DFT results

GGA-PBEsol run on AgAu, thin film exposing the (11-20) face, about 9 Å thick ({110} on the underlying cubic axes), with Pd for the outermost Ag finished: work function = 4.90 eV
vdW-DF-cx run on ZrGeO4 [I41/a], (001) surface, 10.5 Å film finished: conduction band minimum below the vacuum level = 3.55 eV
r²SCAN run on C40 VSi2 [P6222], (0001) surface, 6.3 Å film finished: magnetic moment = 0.36 μ_B/atom
rev-vdW-DF2 run on IClF6 [Cm, #8] finished: V/N = 16.0 Å^3/atom